Simulation summary

According to HSE06 hybrid DFT, CoMg₅Cu₃O₉ [P-1, no. 2] has a calculated band gap of 2.73 eV.

According to r2SCAN meta-GGA, Nb₅HfSc₆O₂₄ [P-1, no. 2] has a formation energy of -3.35 eV per atom.